## Pb2Ti4O9ClF (space group Cm)
SevenNet-0 (machine-learned potential) results
remark: doubtful: the cell and its end members may not have kept one structure
mixing enthalpy with respect to C2/m Pb2Ti4O9F2 and C2/m Pb2Ti4O9Cl2: 6.104 meV/atom